Simulation summary

Q: What does HSE06 give for a Si vacancy with 3 N in place of 3 C beside it near the interface of nitrided SiO2 on the polar faces of 4H-SiC (4H-SiC (0001) Si-face/SiO2 after nitridation, interface 1, 3.2 Å into the 4H-SiC) (remark: one site in one model; this method missed its lab check)?
A: The isotropic C-13 HFC of the atom with the most spin, q = 0 is 62.7 MHz.